DFT results

HfIr4Al3 (P4/mmm), neutral Ir vacancy, 32-atom cell, from the pure elements | r2SCAN+SOC (remark: doubtful: it includes the strain energy of another functional's geometry) | defect formation energy 1.95 eV
(010)-oriented Pt5NiGeSi2 surface (Amm2, #38), 11.5 Å slab | PET-OMat-S (machine-learned potential) | surface energy γ 1.36 J m-2
Cd3HgSe4 (Pm), Au substituting for Cd (site 1 of 3), 1 in 12 | DD-RSH-CAM | calculated width of the largest electronic gap close to EF 0.558 eV | max. atomic spin moment ms 0.155 μ_B
ZnPbF6 (R-3) | HSE06 | calculated lowest direct band-gap energy E_dir 3.959 eV
delafossite silver nickelate (R-3m, #166) | EV93 | magnetic moment 0.25 μB per atom
SrBi2O4 (C2/m, #12), Lu_{Bi} (site 1 of 2), 1 in every 8 substituted | r2SCAN+rVV10 | calculated width of the largest electronic gap close to EF 2.711 eV | calculated gap between the highest occupied and lowest unoccupied levels 2.711 eV
(101)-oriented NbRh surface (P4/mmm, #123), 9.1 Å slab | r2SCAN | calculated band-gap energy 0.00 eV [lab value: bulk NbRh (L1_0, P4/mmm): band gap 0 eV (a metal, no gap)]
Mg2CdZn2Se5 (P1), neutral Mg vacancy (site 2 of 2), 30-atom cell | PBEsol | mean outward NN displacement Δr around the defect -0.166 Å | maximum atomic displacement in the host lattice 0.193 Å
(110)-oriented Mo3GeSi5 surface (Imm2, #44), 12.2 Å slab | WC (remark: doubtful: it includes the strain energy of another functional's geometry) | surface energy γ 2.63 J m-2
ScBiTe3 (R3m, #160) | PET-OMAD-S+D3(BJ) (machine-learned potential) | elastic constant C44 38.98 GPa | Hill-averaged Poisson ratio 0.262
TiAgAl2 (I-4m2, #119) | HSE12 | calculated band-gap energy 0.00 eV
InGa2AlO6 (R-3, #148), v_{Al}^0, 40-atom simulation cell | DD-r2SCANH | calculated width of the largest electronic gap close to EF 3.403 eV | calculated gap between the highest occupied and lowest unoccupied levels 1.115 eV | total magnetization of the cell 3 μ_B | max. atomic spin moment ms 0.393 μ_B
(110)-oriented ZrCoNiSn surface (F-43m, #216), 8.8 Å slab | r2SCAN | work function 3.95 eV
(11-20)-oriented Y2NiZnO6 surface (R-3, #148), 5.4 Å slab | PBEsol | surface energy γ 1.14 J m-2
(11-20)-oriented CsNaPH surface (P3m1, #156), 20.3 Å slab | r2SCAN+D3(BJ) | surface energy γ 0.45 J m-2
(001)-oriented Au6Cu5In surface (P2/m, #10), 19.9 Å slab | HSE06 | calculated band-gap energy 0.00 eV
Cu8Sb, slab model of the (110) surface, ~11 Å thick | HSE06 | mean density of states in a window of roughly ±0.2 eV centred on EF 0.231 states/eV per atom
RbMgBiCl6 (P312, #149), Cl_{i}^0, pure-element reservoirs, 27-atom supercell | PBEsol | defect formation energy 1.01 eV
(010)-oriented Nb2Te3 surface (C2/m, #12), 3.6 Å slab | r2SCAN | CBM depth below vacuum 4.50 eV
CaB2C2 (I4/mcm, #140), Na_{Ca}, 1 in every 8 substituted | TASK | calculated width of the largest electronic gap close to EF 1.160 eV | calculated gap between the highest occupied and lowest unoccupied levels 0.000 eV
Zr4InTe8 (R-3m, #166), In_{Te}^0 (3-fold site), pure-element reservoirs, 26-atom supercell | PET-OMAD-S (machine-learned potential) | defect formation energy 2.49 eV
Ni2SeTe2 (P-1), (001) surface, 9.9 Å film | HSEsol | mean density of states in a window of roughly ±0.2 eV centred on EF 0.372 states/eV per atom
(11-20)-oriented LiDySe2 surface (R-3m, #166), 4.0 Å slab | SevenNet-l3i5 (machine-learned potential) | surface energy γ 0.57 J m-2
BiSb3Te3S3 (Pm, #6) | MS0 (remark: doubtful: it includes the strain energy of another functional's geometry) | formation energy per atom -0.12 eV per atom
Hf4RhPd3 (Pm, #6), Zn_{Pd} (site 2 of 3), 1 in every 12 substituted | r2SCAN+rVV10 (remark: doubtful: it includes the strain energy of another functional's geometry) | ΔE_sub 1.15 eV
(100)-oriented LaYBC2 surface (I4mm, #107), 9.4 Å slab | HSE12 (remark: doubtful: it includes the strain energy of another functional's geometry) | surface energy γ 1.51 J m-2
PtSe2 (platinum diselenide), two-dimensional (2D) nanosheet | r2SCAN | CBM depth below vacuum 4.37 eV
(100)-oriented KFeAs surface (P4/nmm, #129), 9.6 Å slab | LDA | magnetic moment 0.44 μB per atom
RuIn3 (Pnma), (100) surface, 3.6 Å film | PET-MAD-S 1.6 (machine-learned potential) | surface energy γ 0.88 J m-2
NbSi4C5 (I-4m2, #119), v_{Si}^0 (site 2 of 2), 50-atom simulation cell | HSE06 | mean density of states in a window of roughly ±0.4 eV centred on EF 0.173 states/eV per atom
Hf5CN4 (I4/mmm), neutral Hf vacancy (next to 1 C and 5 N), 50-atom cell, from the pure elements | HSE06 (remark: doubtful: it includes the strain energy of another functional's geometry) | defect formation energy 2.68 eV
(100)-oriented CrFe5Ni6 surface (C2/m, #12), 12.1 Å slab | BEEF-vdW (remark: doubtful: it includes the strain energy of another functional's geometry) | surface energy γ 2.14 J m-2